Simulation summary

BaLaNO (space group R3m) / MACE-MPA-0 (machine-learned potential) / bulk modulus: 85 GPa
PtIr$_{2}$Cu$_{3}$ (space group P$\bar{6}$m2) / MACE-MPA-0 (machine-learned potential) / bulk modulus: 217 GPa
Ga$_{4}$P$_{2}$AsSb (space group I$\bar{4}$2m) / DFT-PBEsol / bulk modulus: 70 GPa
Na5H4F (space group C2/m) / SevenNet-l3i5 (machine-learned potential) / bulk modulus: 25 GPa